PBEsol run on Co-Pd-Ni compound Co₂PdNi [P-6m2, #187], (11-20) facet, film 3.8 angstroms in thickness finished: surface energy = 2.41 J/m2
OFR2 run on Mg-Pt-Ga compound Mg₂Pt₉Ga [P4/mmm, #123], neutral V_{Mg}, 24 atoms per supercell finished: density of states within about 0.4 eV of the Fermi level = 0.776 states/eV per atom
vdW-DF2 run on Ag-Al compound Ag₆Al [C2/m, #12], (001) facet, film 6.3 angstroms in thickness (remark: doubtful: it includes the strain energy of another functional's geometry) finished: surface energy = 0.76 J/m2
HSE06 run on In₂Al₆AsSb₇ [P3m1, #156], neutral V_{Sb} (site 5 of 7), supercell size: 48 atoms, reference: pure elements (remark: doubtful: it includes the strain energy of another functional's geometry) finished: formation energy = 4.17 eV
PBEsol run on ordered Ta₁.₅Nb₀.₅S₅ [P1, #1] (remark: doubtful: the gap is so narrow that the bands may be inverted) finished: electron effective mass = 0.50 m_e
GAM run on La2Pd6B [P-3m1], (0001) surface, 5.3 Å film (remark: doubtful) finished: work function = 3.36 eV
r2SCAN+rVV10 run on tetragonal antiperovskite Li₂HOCl (remark: doubtful: it includes the strain energy of another functional's geometry) finished: formation energy = -1.87 eV/atom
r2SCAN run on La-Pd-Ag compound La₄PdAg₃ [Pmm2, #25], neutral Laᵢ, 32 atoms per supercell finished: density of states within about 0.4 eV of the Fermi level = 0.923 states/eV per atom
PET-MAD-S 1.6 (machine-learned potential) run on TaW7 [P-4m2] finished: transverse speed of sound in a polycrystal = 2.546 km/s, elastic Debye temperature = 332.3 K
HSE06 run on Sc-Ag-Zn-Al compound ScAgZnAl [F-43m, #216], (110) facet, film 9.1 angstroms in thickness finished: calculated band gap = 0.00 eV
PBEsol run on rubidium mercury oxide (Rb₂HgO₂) [I4/mmm, #139], (110) facet, film 11.6 angstroms in thickness finished: calculated smallest direct gap = 2.163 eV
PBEsol run on spinel cobalt(II,III) oxide finished: lattice constant a = 7.975 Å [experimental value: a = 8.09 Å (H1_1 (spinel type), diffraction)]
rSCAN run on Hf₃Cu₄SiGe [P-6, #174] finished: density of states within about 0.4 eV of the Fermi level = 0.314 states/eV per atom
LDA run on chromium gallium carbide MAX phase, B_{C}, 12.5% B doping finished: density of states within about 0.4 eV of the Fermi level = 0.890 states/eV per atom
r2SCAN run on Ca6Pd2Ge [P-62m], (10-10) surface, 13.4 Å film finished: mean distance to the nearest neighbour = 2.935 Å, distance between the film's outermost nuclei = 12.36 Å, shortest distance between two atoms = 2.704 Å
r2SCAN+rVV10 run on Ti-Rh-Co-Sn compound TiRhCoSn [F-43m, #216], Ga_{Sn}, 1 out of 8 (remark: not the ground state) finished: density of states within about 0.4 eV of the Fermi level = 0.263 states/eV per atom, spin polarisation near the Fermi level = 82.72 %, net spin moment of the cell = 15 μB, largest spin moment on one atom = 1.604 μB
r2SCAN+SOC run on Sc2SbSe [Pnma], (001) surface, 13.4 Å film finished: density of states within about 0.2 eV of the Fermi level = 0.843 states/eV per atom
r2SCAN+D3(BJ)-ATM run on Sc-V-Ga compound ScV₂Ga₄ [I4/mmm, #139] finished: calculated band gap = 0.00 eV
PBEsol+D3(BJ) run on (010) Cd₄HgS₄Se surface [Imm2, #44], film 8.3 angstroms in thickness finished: electron affinity = 4.19 eV
r2SCAN run on Ni2SeTe2 [P-1], (001) surface, 14.9 Å film finished: surface energy = 0.20 J/m2
r2SCAN run on BaMgS2, (001) film, about 9 Å thick (on the ordered crystal's own axes), with Ca for the outermost Ba finished: calculated smallest direct gap = 2.703 eV
r2SCAN+D3(BJ)-ATM run on cadmium platinum rhodium oxide (CdPtRh₂O₆) [Cmmm, #65], neutral V_{Rh}, 30 atoms per supercell finished: density of states within about 0.4 eV of the Fermi level = 0.676 states/eV per atom
HSE06 run on red lead (Pb₃O₄) [P4₂/mbc, #135], Ge_{Pb} (6-fold site), 1 out of 12 finished: calculated widest gap near the Fermi level = 2.057 eV, calculated gap between filled and empty levels = 2.057 eV [experimental value: undoped Pb3O4 (red lead, P42/mbc): band gap 2.25 eV]
r2SCAN run on Sn₂Ge₃Se₂Te₃ [R3m, #160], neutral Se_{Te} (next to 3 Ge), 40 atoms per supercell finished: mean outward shift of the defect site's first shell of neighbours = -0.106 Å, largest shift of a host atom = 0.171 Å